O vacancy in amorphous In-Ga-Sn-Zn oxide (In:Ga:Sn:Zn = 2:1:1:2), electron chemical potential at the CBM, ½O$_{2}$ as the reservoir by HISS (remark: a learned potential made the glass; not checked against measurements) -> site-to-site variation (standard deviation) of ΔH$_{f}$ for the defect with charge +2 0.82 eV
missing oxygen atom in amorphous In-Ga-Zn oxide with In, Ga and Zn in the atomic ratio 4:1:1, electron chemical potential at the CBM, ½O$_{2}$ as the reservoir by HISS (remark: a learned potential made the glass; not checked against measurements) -> site-to-site variation (standard deviation) of ΔH$_{f}$ for the defect with charge +2 0.57 eV